{"formula": "SrPt4Ge2", "sg": "P42/mnm", "xc": "r2SCAN", "width of the hyperbolic frequency range [eV]": 0.00, "average interband contribution to Im(ε) in the 800–2500 nm range": 32}
{"formula": "hexagonal Rh3 Y1 Zn2", "sg": "P6/mmm, hexagonal", "xc": "r2SCAN", "width of the hyperbolic frequency range [eV]": 0.00, "average interband contribution to Im(ε) in the 800–2500 nm range": 53}
{"formula": "tetragonal Ge4 Ir3 Rh1 Sr2", "sg": "P-4m2, tetragonal", "xc": "r2SCAN", "width of the hyperbolic frequency range [eV]": 0.00, "average interband contribution to Im(ε) in the 800–2500 nm range": 42}
{"formula": "rhombohedral Au6 Ga3 Sr2", "sg": "R-3c, rhombohedral", "xc": "r2SCAN", "width of the hyperbolic frequency range [eV]": 0.00, "average interband contribution to Im(ε) in the 800–2500 nm range": 53}
{"formula": "Ti2TaW2Mo4", "sg": "C2/m", "xc": "r2SCAN", "width of the hyperbolic frequency range [eV]": 0.00, "average interband contribution to Im(ε) in the 800–2500 nm range": 43}
{"formula": "monoclinic La1 Pt1 Sn3", "sg": "P21/m, monoclinic", "xc": "r2SCAN", "width of the hyperbolic frequency range [eV]": 0.00, "average interband contribution to Im(ε) in the 800–2500 nm range": 34}
{"formula": "monoclinic In3 Mg4 Pt2", "sg": "C2/m, monoclinic", "xc": "r2SCAN", "width of the hyperbolic frequency range [eV]": 0.00, "average interband contribution to Im(ε) in the 800–2500 nm range": 47}
{"formula": "monoclinic Sb1 Te5 Y5", "sg": "C2/m, monoclinic", "xc": "r²SCAN+rVV10", "width of the hyperbolic frequency range [eV]": 0.00, "average interband contribution to Im(ε) in the 800–2500 nm range": 4.7}